According to rev-vdW-DF2, Ga$_{4}$ZnCo$_{2}$Ge (Pm) has a magnetic moment per atom of 0.00 μB per atom.
At the HSE06 level, TaMgNdPbO$_{6}$ (R3) (remark: 4f levels left out) shows a calculated direct gap E$_{g}$^dir of 4.73 eV and a calculated SOC-corrected band gap of 4.49 eV.
According to r2SCAN, NbLaNa$_{2}$O$_{5}$ (P4/nmm) has an E$_{form}$ of -2.85 eV per atom.
According to r2SCAN, Y$_{4}$LaBaO$_{8}$ (Amm2) has an average volume per atom of 15.2 Å³ per atom.
At the DD-r2SCANH level, Al$_{3}$O$_{5}$H (Cc) shows an excess of the smallest direct bandgap over the fundamental bandgap at the DD-r2SCANH level of 0.00 eV.
At the r2SCAN level, KMg2(BF4)F4 (P21/m) shows an E$_{form}$ of -3.46 eV per atom.
According to r2SCAN+rVV10, BeInAl2AsSe4 (P1) has an E$_{form}$ of -0.82 eV per atom.
According to r2SCAN, the (101) surface of PtRhO4 (P2/m) has an electron work function of 6.82 eV.